Cs2Cu2SnS4 (Fddd) by r²SCAN+rVV10 → net magnetic moment μ 0.00 μB/atom
Cs3PO4 (P2_13) by r2SCAN → net magnetic moment μ 0.00 μB/atom
L12 Pt3Mn (Pm-3m) by r2SCAN → K0 228 GPa
Cs5BC5 (C222_1) by HSE06 → calculated energy gap 0.00 eV
GaCo2Ta2Sb (P-4m2), (101) face, non-spin-polarized by r²SCAN+rVV10 (remark: may be polar) → surface formation energy 2.47 J m⁻²
Sc3O4F (Cmc2_1) by derived from the study of a defect (r²SCAN, against HSE06's band edges), and from the study of self-trapping (r²SCAN, with the carrier's self-interaction removed) → energy cost of replacing a hole with a proton -1.79 eV
Rh2SrAs2 (I4/mmm) by r2SCAN → net magnetic moment μ 0.00 μB/atom
GaPbF7 (P2_1) by G0W0 from r²SCAN → calculated electronic energy gap Eg in the G0W0 approximation 4.78 eV